DFT results

Q: What does PBEsol ΔSCF on HSE06 geometries give for a Si atom (bonded to 4 N at 1.67 to 1.86 Å; 1.7 Å from the defect's centre; 1.5 Å into the amorphous Si3N4 from the interface) at an N dangling bond (backed by two Si) (charge 0; spin moment 1 μB; 0.8 Å into the amorphous Si3N4 from the interface) in a stack of Si₃N₄/Si(111) (remark: atoms' shifts narrowly missed their lab check; one small model of the interface; the mean of any spin-split line; not converged with the cell's size; includes a move of the unpaired electrons, which photoemission may not show; the frozen core made Si's shifts 12% too large in test molecules; includes this model's interface dipole)?
A: The Si 2p core-level binding-energy shift ΔE_B from the average peak position inside the pristine silicon is 1.77 eV.

Q: What does harmonic transition-state theory on rev-vdW-DF2 give for decomposition of adsorbed CCHCHCCO to adsorbed CCHCHC and adsorbed CO on the Rh(211) surface (remark: this method missed its lab check on barriers)?
A: The log10(k_f/s⁻¹) at 200 °C is 8.2, the log10(k_f/s⁻¹) at 300 °C is 9.1, the log10(k_f/s⁻¹) at 400 °C is 9.7 and the log10 of the site-normalized backward rate constant in s⁻¹ at unit coverages, 300 °C is -0.3.

Task: estimate the CCSD(T)//ωB97X-D3(BJ) result for the gas-phase ion-pair formation e⁻ + CF3CF2CH3 → CH3CF2⁺ + CF3⁻ + e⁻ (parent molecule: 1,1,1,2,2-pentafluoropropane) (remark: not checked against measurements).
Answer: 0 K thermochemical limit for the reaction 10.15 eV

Task: estimate the B2GP-PLYP-D3(BJ)//ωB97X-D3(BJ) result for gaseous tBuCl (name: tert-butyl chloride).
Answer: vertical ionisation energy (VIE) 10.64 eV